Computed values

a-InGaZnO4 model prepared by cooling at 3 K/ps, O atom (bonded to 1 In, 1 Ga and 1 Zn at 1.81 to 2.16 Å), defect-free, melt-quenched sample 3 | r²SCAN (remark: such values missed their lab check; a learned potential made the glass) | ¹⁷O quadrupolar coupling constant C_Q 5.43 MHz | electric-field-gradient (EFG) asymmetry η 0.75